tetragonal Mo1 Ni2 Zn1 (No. 123) by PBEsol → single-crystal elastic constant C13 169.0 GPa, single-crystal elastic constant C33 270.2 GPa, single-crystal elastic constant C44 142.6 GPa, Poisson's ratio (Voigt–Reuss–Hill average) 0.298, longitudinal sound speed in the polycrystalline material 5.975 km s⁻¹, polycrystalline transverse sound velocity 3.205 km s⁻¹